DFT results

monoclinic HfO2 [P21/c], Ti on Hf's site next to a vacancy of O, charge -2, spin 1, on the O site with 4 Hf at a mean 2.20 Å, about C1 symmetry, nucleus: Hf with 6 O at 2.05 to 2.26 Å, 3.25 Å from the atom with the most spin / DD-PBE0 on HSE06 geometries (remark: hardly checked against measurements for such a metal; the isotropic part lacks core polarization) / isotropic component of the ¹⁷⁷Hf hyperfine tensor: -8.19 MHz / ¹⁷⁷Hf dipolar HFC A_dip (A∥ = A_iso + 2A_dip): 0.91 MHz